A15 trichromium silicide was studied in PBE, where its B_0 equals 246 GPa.
Within SevenNet-l3i5 (machine-learned potential), Co6MoNb [P-6m2, #187] is found to have a formation energy from the elements of -0.15 eV/atom.
Within PET-OMAD-S (machine-learned potential), AlAs4BIn2 [Cm, #8] is found to have a B_0 of 67 GPa.
Within r2SCAN, a sheet of HfZrSe2Te2 is found to have an E_vac − E_F of 5.01 eV.
Within r2SCAN, GaInO3 [R3c, #161] is found to have a directionally averaged hole effective mass (harmonic mean) of 1.545 m₀.
Within PBEsol, Co3Fe [C2/m] is found to have a cell volume per atom of 10.6 Å³/atom.
AlGaInSb3 [P3m1, #156] (+2.25% uniaxial strain along [1-100], other dimensions held) was studied in PET-OMat-S (machine-learned potential), where its total energy per atom referenced to zero strain equals 3.820 meV atom⁻¹ and its applied uniaxial stress (σ > 0 for tension) equals 1.661 GPa.
Within HSE06@PBE, a 2D sheet of CaCl4Zn (+0.75% biaxial strain in its plane) is found to have an EA of 3.49 eV.